DFT results

| Compound | Space group | System | Method | Lattice constant a [Å] | Lattice constant c [Å] | Mean distance from the doped site to its 2 nearest neighbours [Å] | Change in volume per atom [%] |
|---|---|---|---|---|---|---|---|
| CaIn2As2O7 | R32 | substitutional sulfur on the oxygen site (2-fold site), 3.57% S substitution | hybrid DFT (HSE06) | 5.403 | 25.80 | 2.341 | 2.162 |